Computed values

PBEsol run on Ru2CuAl3 in No. 123 finished: N(E) within ~0.4 eV of E_F = 0.404 states/eV per atom
r²SCAN run on Cu2HgPbTe4 in I-42m finished: N(E) within ~0.4 eV of E_F = 0.331 states/eV per atom
HSE06 run on WTiMo2Te8 in No. 25 (remark: doubtful: the cell's symmetry or starting geometry may have kept it from a lower structure) finished: N(E) within ~0.4 eV of E_F = 0.314 states/eV per atom
HSE06 run on NiSe2 in P-3m1 finished: N(E) within ~0.4 eV of E_F = 0.362 states/eV per atom
r2SCAN+SOC run on LiCuHgPbTe4 in I-4 finished: N(E) within ~0.4 eV of E_F = 0.240 states/eV per atom, ΔE_mix vs. I-42m Cu2HgPbTe4 and I-42m Li2HgPbTe4 = -2.186 meV/atom
HSE06+D3(BJ) run on HfW3Se7Te in No. 156 finished: N(E) within ~0.4 eV of E_F = 0.098 states/eV per atom
HSE06 run on Co2Al2Si in No. 12 finished: N(E) within ~0.4 eV of E_F = 0.418 states/eV per atom
optB88-vdW run on CuAu-I-type PtMn finished: N(E) within ~0.4 eV of E_F = 0.585 states/eV per atom, largest local magnetic moment (spin contribution) = 3.542 Bohr magnetons; vs experiment: ordered moment 4.3 μB (for Mn, neutron diffraction)